Calculated properties

- Hf2TiCN2 (I4/mmm, #139), neutral C_N, 30 atoms per supercell: GGA-PBE average outward relaxation of the first-neighbor shell around the defect -0.018 Å, maximum change in position of a host atom 0.054 Å